{"formula": "tetragonal Rb₂CuBr₇", "sg": "I4/mmm, tetragonal", "xc": "HSE06", "remark": "doubtful", "mh* (harmonic average over directions) [m_e]": 1.028}
{"formula": "SrLaScO4", "sg": "I4mm", "xc": "r²SCAN", "remark": "doubtful: two programs disagree under PBEsol", "mh* (harmonic average over directions) [m_e]": 1.842}
{"formula": "monoclinic AlNbO₄", "case": "uniaxial [010] strain of +1.5%", "xc": "HSE06", "remark": "doubtful", "mh* (harmonic average over directions) [m_e]": 2.935}
{"formula": "hexagonal BaPtS₃", "sg": "P6₃/mmc, hexagonal", "xc": "r²SCAN", "mh* (harmonic average over directions) [m_e]": 0.790}
{"formula": "gamma-TeO₂", "xc": "mBJ", "mh* (harmonic average over directions) [m_e]": 3.323, "median of the optical transition energies [eV]": 7.682}
{"formula": "monoclinic Mg₂Mn₂S₃Se", "sg": "Cm, monoclinic", "case": "uniaxial [001] strain of +3%", "xc": "PBEsol", "mh* (harmonic average over directions) [m_e]": 1.216, "maximum spin magnetic moment on a single atom [Bohr magnetons]": 4.095, "strain energy [meV atom⁻¹]": 3.477, "uniaxial tensile stress (negative in compression) [GPa]": 1.753}
{"formula": "monoclinic LaMoN₃", "sg": "P2₁/m, monoclinic", "case": "+1% isotropic strain within the (001) plane", "xc": "PBEsol", "remark": "doubtful", "mh* (harmonic average over directions) [m_e]": 1.483}
{"formula": "orthorhombic Cs₂K₂HfSe₄", "sg": "C222, orthorhombic", "xc": "r²SCAN", "remark": "doubtful", "mh* (harmonic average over directions) [m_e]": 5.250}
{"formula": "Al4N3P", "sg": "Cm", "xc": "LDA", "mh* (harmonic average over directions) [m_e]": 0.383}
{"formula": "LuInTe3", "sg": "Cmc21", "xc": "rev-vdW-DF2", "mh* (harmonic average over directions) [m_e]": 0.361}
{"formula": "rhombohedral Ga₂ScB₂N₅", "sg": "R3m, rhombohedral", "xc": "r²SCAN", "mh* (harmonic average over directions) [m_e]": 0.661, "median of the optical transition energies [eV]": 8.149}
{"formula": "rhombohedral Be₂Zn₃S₅", "sg": "R3m, rhombohedral", "case": "5 GPa", "xc": "PBEsol", "mh* (harmonic average over directions) [m_e]": 0.492}
{"formula": "orthorhombic Na₂SiSe₃", "sg": "Cmc2₁, orthorhombic", "case": "+1% isotropic strain within the (001) plane", "xc": "BLYP", "mh* (harmonic average over directions) [m_e]": 1.064}
{"formula": "monoclinic Pb₂SiS₄", "sg": "P2₁/m, monoclinic", "xc": "HSE06", "remark": "doubtful: two programs disagree under PBEsol", "mh* (harmonic average over directions) [m_e]": 0.635}
{"formula": "GaBN2", "sg": "P3m1", "case": "+2% biaxial strain in the (0001) plane", "xc": "SCAN", "mh* (harmonic average over directions) [m_e]": 0.633, "strain energy [meV atom⁻¹]": 10.54, "average in-plane normal stress (+ tensile, − compressive) [GPa]": 9.641}
{"formula": "rhombohedral SrSnTi₂O₆", "sg": "R3, rhombohedral", "case": "4 GPa", "xc": "PBEsol", "mh* (harmonic average over directions) [m_e]": 1.287}